Computed values

r2SCAN+U predicts that hexagonal SrNiO3 has a net spin moment of 0.0 Bohr magnetons per atom.